Computed values

r2SCAN on HSE06 geometries gives Nb replacing Zr adjacent to the O self-interstitial in monoclinic zirconia (charge -2, spin 1/2, about C1 symmetry, nucleus: Nb with 8 O at 2.04 to 2.39 Å, part of the defect and with the most spin) (remark: not checked against measurements) a quadrupole coupling eQVzz/h of ⁹³Nb of 76.2 MHz.